First-principles data

At the AM05 level, P9Se4S2 [P-1] shows a density of states within about 0.4 eV of the Fermi level of 0.236 states/eV per atom.